{"compound": "trigonal AlGeSe3", "space_group": "P-31m, No. 162", "method": "r2SCAN+D4", "formation energy of a surface Se vacancy [eV]": 1.16}